{"compound": "BaSrBi2O6", "space_group": "#8", "method": "LAK", "computed minimum direct band gap [eV]": 1.421}
{"compound": "Mo2W5", "space_group": "#166", "system": "in the Ta2W5 lattice", "method": "r2SCAN+D3(BJ)-ATM+SOC", "density of states N(E) averaged over approximately EF ± 0.2 eV [states/eV per atom]": 0.423}
{"compound": "RhPtCuAl6", "space_group": "#99", "method": "BLYP", "density of states N(E) averaged over approximately EF ± 0.2 eV [states/eV per atom]": 0.424}
{"compound": "PtAuNiGa", "space_group": "#129", "method": "hybrid DFT (HSE06)", "atomic volume [A^3/atom]": 14.3}
{"compound": "VZnHgGa", "space_group": "I4/mmm", "method": "PET-OMat-S (machine-learned potential)", "polycrystalline shear modulus in the Voigt-Reuss-Hill approximation [GPa]": 37.26, "Young's modulus (Voigt–Reuss–Hill average) [GPa]": 100.0, "Γ-point frequency of the computational cell's topmost phonon branch [cm^-1]": 212.7, "energy relative to the Pmmm ordering [meV/atom]": 8.270, "νH": 0.342, "vL (polycrystal) [km s⁻¹]": 3.977}
{"compound": "InGa4P2As3", "space_group": "Imm2", "system": "-1.5% biaxial strain in the (001) plane", "method": "hybrid DFT (HSE06)", "computed minimum direct band gap [eV]": 1.526, "strain energy per atom [meV/atom]": 4.106, "average in-plane normal stress (+ tensile, − compressive) [GPa]": -1.942}
{"compound": "Au7Ni", "space_group": "#139", "method": "DFT (r2SCAN)", "formation energy [eV/atom]": 0.05}
{"compound": "NbSeSH", "space_group": "#160", "method": "DFT (LDA)", "me* [mₑ]": 0.65}
{"compound": "Ca6IrO", "space_group": "P-31m", "method": "SevenNet-l3i5 (machine-learned potential)", "bulk elastic modulus [GPa]": 32}
{"compound": "C9H7Bi3", "space_group": "P-1", "method": "HSE06+D3(BJ)", "density of states N(E) averaged over approximately EF ± 0.4 eV [states/eV per atom]": 0.122}
{"compound": "In2GaTe2S", "space_group": "#99", "system": "under an applied pressure of 2 GPa", "method": "r2SCAN+D3(BJ)", "change in cell volume [%]": -5.684}
{"compound": "Zr2Nb2CN", "space_group": "#156", "system": "in the Ta2Nb2CN lattice", "method": "DFT-PBEsol", "computed energy gap [eV]": 0.00}
{"compound": "Pt6Cu2Zn", "space_group": "Fmmm", "method": "PET-OMat-S (machine-learned potential)", "polycrystalline shear modulus in the Voigt-Reuss-Hill approximation [GPa]": 67.30, "Young's modulus (Voigt–Reuss–Hill average) [GPa]": 181.6, "νH": 0.349, "vL (polycrystal) [km s⁻¹]": 4.103, "vt (polycrystal) [km s⁻¹]": 1.975, "elastic Debye temperature θD [K]": 270.6}
{"compound": "SrAu2GaAl", "space_group": "#119", "method": "RPA@r2SCAN", "formation energy [eV/atom]": -0.58}
{"compound": "Ta4Fe2NiPtSn4", "space_group": "I-4", "method": "AM05", "computed minimum direct band gap [eV]": 1.060}
{"compound": "Cu2Al", "space_group": "#139", "method": "SevenNet-l3i5 (machine-learned potential)", "single-crystal elastic constant C11 [GPa]": 112.3, "single-crystal elastic constant C12 [GPa]": 136.5, "single-crystal elastic constant C13 [GPa]": 116.1, "single-crystal elastic constant C33 [GPa]": 180.2, "single-crystal elastic constant C44 [GPa]": 56.74}
{"compound": "Al10N8AsP", "space_group": "#21", "method": "PET-MAD-S 1.6 (machine-learned potential)", "bulk elastic modulus [GPa]": 161}
{"compound": "GaB3N2As2", "space_group": "P-6m2", "system": "on the lattice of AlB3N2As2", "method": "DFT (LDA)", "density of states N(E) averaged over approximately EF ± 0.2 eV [states/eV per atom]": 0.214}
{"compound": "Sn4GeTe5", "space_group": "#166", "method": "PET-OMat-S (machine-learned potential)", "remark": "without LO-TO splitting", "highest Γ-point phonon frequency [cm^-1]": 143}
{"compound": "CaAt2", "space_group": "P-3m1", "system": "+3% biaxial strain in the (0001) plane, other dimensions held", "method": "LDA (VWN)", "me* [mₑ]": 0.21}
{"compound": "ilmenite-type ZnGeO3", "system": "ε_biax = -2.25% in the (11-20) plane, all other strains zero", "method": "DFT (r2SCAN)", "median photon energy hν for optical transitions [eV]": 11.28, "strain energy per atom [meV/atom]": 15.46, "average in-plane normal stress (+ tensile, − compressive) [GPa]": -11.28}
{"compound": "Pb3O4", "space_group": "#55", "system": "ε_biax = +1% in the (001) plane, all other strains zero", "method": "hybrid DFT (HSE06)", "average nearest-neighbor distance ⟨dNN⟩ [Å]": 2.207, "smallest first-neighbour distance of lead [Å]": 2.149, "longest Pb bond length in the first coordination shell [Å]": 3.256}
{"compound": "Pb4Zn4Se2Te3S3", "space_group": "Pm", "system": "on the lattice of Pb4Sn4Se2Te3S3", "method": "r2SCANh", "remark": "doubtful: a control may not isolate what it is meant to, or may not be quite as described", "computed energy gap [eV]": 1.22}
{"compound": "Re3Pt12Co", "space_group": "#123", "method": "DFT-PBEsol", "density of states N(E) averaged over approximately EF ± 0.4 eV [states/eV per atom]": 1.275, "spin polarization around the Fermi energy [%]": -13.84, "maximum local spin moment [μ_B]": 1.888}